{"compound": "rutile tin dioxide", "system": "niobium atom occupying a tin lattice site, minimum-energy configuration at every charge state", "method": "DFT-HSE06", "remark": "not checked against measurements", "relaxation volume (charge +1, Fermi level at the valence band top) [Å³]": -2.5, "relaxation volume (charge +1, Fermi level at the conduction band bottom) [Å³]": 6.3, "slope of the formation energy with tensile biaxial strain in the (001) plane (charge +1, Fermi level at the valence band top) [meV/%]": 32, "slope of the formation energy with tensile strain under uniaxial stress along [100] (charge +1, Fermi level at the valence band top) [meV/%]": 7}
{"compound": "the reaction MoO2Br2* → MoO2Br* + Br* on Mo(321) precovered with 12.6 NH per nm²", "system": "1.11 nm² cell", "method": "RPBE//rev-vdW-DF2", "remark": "the clean surface's value is doubtful", "energy of the transition state less that on the clean surface, both relative to the gas [eV]": 2.34}
{"compound": "polar orthorhombic (Pca21) Hf0.5Zr0.5O2 with Al on 3.12% of the cation sites, Gd on 3.12% of the cation sites and compensating vacancies on 1.56% of the O sites", "system": "stress-free, one quasi-random Hf15Zr15AlGdO63 cell, single domain, axis 1 the long one and 3 along the polarization as counted from fluorite", "method": "r²SCAN+rVV10", "remark": "not checked against measurements", "elastic constant C44 [GPa]": 83, "elastic constant C55 [GPa]": 78, "elastic constant C66 [GPa]": 116}
{"compound": "gaseous Ni(OH)(hfac)", "system": "name: (hexafluoroacetylacetonato)(hydroxo)nickel", "method": "PBE0-D3(BJ)//ωB97X-D3(BJ)", "remark": "not checked against measurements", "vertical ionization energy [eV]": 10.04, "vertical electron affinity [eV]": 1.87, "adiabatic electron affinity [eV]": 2.03, "anion vertical detachment energy [eV]": 2.36}
{"compound": "hydroxylated MgO (111) facet (initially 13.1 bridging OH/nm²) at a surface uptake of 2.2 HCl/nm²", "system": "removal of one surface atom as MgCl2(g), surface area of 0.92 nm² per cell", "method": "r²SCAN+rVV10", "remark": "not checked against measurements; an upper bound", "removal energy (at the easiest site found, with any ligands taken from the surface) [eV]": 5.04}
{"compound": "substitutional fluorine impurity (F_O) in amorphous In-Ga-Zn-O of composition In:Ga:Zn = 1:2:1", "system": "O site originally coordinated by three Zn at 1.93, 1.94 and 2.01 Å and one Ga at 2.02 Å", "method": "DFT-r2SCAN", "remark": "a learned potential made the glass; not checked against measurements; one site in one model", "Fermi level, counted upwards from the conduction band minimum, at which the ion takes two electrons and parts into a neutral O vacancy and a distant ion (charge +1) [eV]": 0.88}
{"compound": "anatase-phase TiO2 with 2 Y substituted for Ti and 1 O atom removed in a cell of 24 formula units", "system": "lowest-energy ordering sampled, stress-free Pm structure", "method": "r²SCAN+rVV10", "remark": "not checked against measurements", "theoretical band gap [eV]": 2.55}
{"compound": "cubic ruthenium aluminide", "space_group": "#221", "system": "tantalum atoms randomly occupying aluminum lattice sites, 11.8 defects per 100 lattice sites, i.e. 24% of the Al sublattice", "method": "DFT-PBEsol", "density [g/cm³]": 9.95, "volume change from the perfect crystal with as many sites (uncertain by 0.5 points or more) [%]": 4.0}